Computed values

scandium nickel arsenide ScNiAs (Pnma), (210) facet by RPBE -> RPBE ΔE_ads(*N) 0.45 eV
Sc12Co2OsSi2Sb (Immm) by r²SCAN -> mass per unit volume 4.67 g/cc, cohesive energy Ec 4.86 eV/atom